Relaxed structures from a DFT study of Zn on B's site in BAs (F-43m)

They can include metastable forms and reference structures, such as a clean host or a free molecule. Learned potentials proposed many of the starting structures, and made any amorphous part.

A periodic cell (As128B127Zn, charge -1), relaxed in r2SCAN:
256
Lattice="-9.5691 9.5691 9.5691 9.5691 -9.5691 9.5691 9.5691 9.5691 -9.5691" pbc="T T T"
As 8.371 8.373 -8.371
B 9.567 7.177 -7.177
B 7.17 9.561 -7.171
As 8.373 5.98 -5.981
As 5.976 8.367 -5.977
As 10.762 8.373 -5.98
As 8.372 10.734 -5.95
As 5.949 13.158 -5.95
B 9.569 4.785 -4.784
B 7.176 7.173 -4.781
B 11.957 7.177 -4.788
B 9.564 9.548 -4.764
B 4.78 9.565 -4.78
B 7.17 11.955 -4.776
B 4.763 14.349 -4.764
As 8.373 3.589 -3.588
As 13.157 3.591 -3.589
As 5.981 5.978 -3.589
As 10.764 5.98 -3.588
As 3.584 8.369 -3.584
As 8.372 8.361 -3.576
As 5.976 10.761 -3.582
As 3.576 13.157 -3.576
B 9.57 2.399 -2.385
B 14.355 2.396 -2.388
B 2.432 4.764 -2.432
B 7.176 4.783 -2.392
B 11.961 4.786 -2.392
B 4.782 7.173 -2.388
B 9.567 7.17 -2.385
B 2.387 9.567 -2.388
B 7.176 9.565 -2.388
B 4.78 11.961 -2.388
B 2.385 14.353 -2.385
As 1.308 3.476 -1.308
As 8.373 1.197 -1.195
As 13.157 1.195 -1.193
As 5.98 3.587 -1.197
As 10.765 3.592 -1.193
As 3.584 5.977 -1.193
As 8.372 5.978 -1.193
As 1.192 8.369 -1.193
As 5.981 8.374 -1.193
As 3.589 10.766 -1.193
As 1.192 13.157 -1.193
B -0.001 -0.001 0
B 9.569 0 0
B 2.432 2.352 -0.02
B 7.176 2.393 -0.001
B 11.961 2.393 0.002
B 16.705 2.352 0.021
Zn 0 4.785 0
B 4.785 4.785 0
B 9.569 4.785 0
B 2.432 7.217 0.021
B 7.176 7.176 0.002
B -0.001 9.57 0
B 4.805 9.59 0.005
B 2.391 11.962 0.002
B -0.001 14.354 0
As 8.373 -1.197 1.196
As 1.192 1.2 1.193
As 5.981 1.195 1.194
As 10.764 1.197 1.196
As 15.518 1.165 1.196
As 3.584 3.592 1.193
As 8.372 3.592 1.193
As 13.157 3.587 1.198
As 5.98 5.982 1.198
As 10.765 5.978 1.193
As -1.193 8.369 1.193
As 3.619 8.404 1.196
As 8.373 8.372 1.196
As 1.197 10.765 1.198
As 5.992 10.778 1.197
As -1.194 13.157 1.193
As 3.587 13.158 1.196
As 1.192 15.55 1.193
As -1.309 3.476 1.308
As 1.308 6.093 1.309
B 9.567 -2.393 2.392
B 2.387 0.002 2.388
B 7.176 0.004 2.388
B 11.957 -0.004 2.393
B -0.021 2.352 2.432
B 4.782 2.397 2.388
B 9.567 2.399 2.385
B 14.345 2.386 2.398
B -2.433 4.764 2.432
B 2.432 4.805 2.433
B 7.176 4.786 2.392
B 11.961 4.783 2.392
B 0.02 7.217 2.433
B 4.792 7.183 2.398
B 9.57 7.17 2.385
B -2.389 9.567 2.388
B 2.398 9.577 2.398
B 7.18 9.573 2.393
B 0.001 11.962 2.392
B 4.788 11.966 2.393
B -2.386 14.353 2.385
B 2.385 14.355 2.385
As 8.371 -3.587 3.589
As 5.976 -1.192 3.582
As 10.762 -1.195 3.588
As 3.584 1.2 3.585
As 8.372 1.208 3.576
As 13.151 1.192 3.592
As 1.192 3.592 3.585
As 5.981 3.591 3.589
As 10.764 3.589 3.588
As -1.193 5.977 3.585
As 3.619 5.981 3.62
As 8.373 5.98 3.588
As 13.157 5.978 3.589
As -3.585 8.369 3.585
As 1.196 8.404 3.62
As 5.986 8.377 3.592
As 10.765 8.361 3.576
As -1.194 10.766 3.589
As 3.592 10.771 3.592
As -3.577 13.157 3.576
As 1.195 13.158 3.588
As 3.576 15.55 3.576
B 9.569 -4.785 4.784
B 7.17 -2.386 4.777
B 11.957 -2.397 4.787
B 4.78 0.004 4.781
B 9.564 0.021 4.764
B 2.387 2.396 4.783
B 7.176 2.396 4.781
B 11.957 2.392 4.788
B -0.001 4.785 4.786
B 4.805 4.789 4.805
B 9.569 4.785 4.785
B -2.389 7.173 4.783
B 2.398 7.183 4.793
B 7.18 7.177 4.788
B 11.961 7.173 4.781
B 9.573 9.548 4.764
B -4.781 9.565 4.781
B 0.004 9.59 4.805
B 4.788 9.573 4.789
B -2.389 11.961 4.781
B 2.392 11.966 4.788
B -4.764 14.349 4.764
B 4.763 14.358 4.764
As 5.949 -3.588 5.95
As 8.372 -1.165 5.95
As -5.95 13.158 5.95
As 8.376 -5.977 5.985
As 10.761 -3.592 5.985
As 3.582 -1.192 5.977
As 1.193 1.195 5.981
As 5.976 1.202 5.977
As 10.762 1.197 5.98
As -1.198 3.587 5.981
As 3.589 3.591 5.981
As 8.373 3.589 5.982
As -3.59 5.978 5.981
As 1.197 5.982 5.981
As 5.992 5.981 5.993
As 10.764 5.98 5.982
As -5.977 8.367 5.977
As -1.194 8.374 5.981
As 3.592 8.377 5.987
As 8.375 8.373 5.98
As -3.583 10.761 5.977
As 1.196 10.778 5.993
As 5.984 10.769 5.985
B 7.136 -4.764 7.137
B 9.548 -2.352 7.137
B 4.776 -2.386 7.171
B 2.388 0.004 7.177
B 7.17 0.008 7.171
B -0.002 2.393 7.177
B 4.78 2.396 7.177
B 9.567 2.392 7.177
B -2.393 4.783 7.177
B 2.391 4.786 7.177
B 7.183 4.786 7.184
B -4.782 7.173 7.177
B 0.001 7.176 7.177
B 4.788 7.177 7.181
B 9.57 7.177 7.177
B -7.171 9.561 7.171
B -2.389 9.565 7.177
B 2.392 9.573 7.181
B 7.18 9.571 7.181
B -4.777 11.955 7.171
As 8.26 -3.476 8.261
As 8.376 -8.369 8.376
As 5.984 -5.977 8.376
As 3.588 -3.587 8.372
As 1.195 -1.197 8.374
As 5.949 -1.165 8.373
As -1.196 1.197 8.374
As 3.576 1.208 8.373
As 8.371 1.196 8.372
As -3.588 3.589 8.374
As 1.192 3.592 8.373
As 5.981 3.589 8.374
As -5.982 5.98 8.374
As -1.194 5.978 8.373
As 3.587 5.98 8.374
As 8.376 5.981 8.376
As -8.372 8.373 8.372
As -3.577 8.361 8.373
As 1.195 8.372 8.374
As 5.979 8.373 8.376
As -5.95 10.734 8.373
B 7.136 -2.352 9.549
B 4.783 -4.785 9.569
B 2.392 -2.393 9.568
B -0.001 0 9.569
B 4.763 0.021 9.565
B -2.386 2.399 9.57
B 2.385 2.399 9.568
B 7.177 2.392 9.568
B -4.785 4.785 9.569
B -0.001 4.785 9.569
B 4.784 4.785 9.569
B -7.178 7.177 9.568
B -2.386 7.17 9.568
B 2.385 7.17 9.57
B 7.177 7.177 9.571
B -4.764 9.548 9.565
B 4.763 9.548 9.574
As 5.984 -3.592 10.762
As 3.587 -1.195 10.763
As 1.195 1.197 10.765
As 5.979 1.197 10.763
As -1.194 3.592 10.766
As 3.587 3.589 10.765
As -3.588 5.98 10.765
As 1.192 5.978 10.766
As 5.981 5.98 10.765
As -5.981 8.373 10.763
As 3.576 8.361 10.766
B 4.786 -2.397 11.957
B 2.392 -0.004 11.958
B 0.001 2.393 11.961
B 4.788 2.392 11.957
B -2.393 4.786 11.961
B 2.391 4.783 11.961
B -4.789 7.177 11.957
B 4.78 7.173 11.962
As -1.194 1.195 13.157
As 3.592 1.192 13.152
As -3.59 3.591 13.157
As 1.197 3.587 13.158
As 3.589 5.978 13.157
B 2.398 2.386 14.346
B -2.389 2.396 14.356
As 1.196 1.165 15.519
B 0.02 2.352 16.706
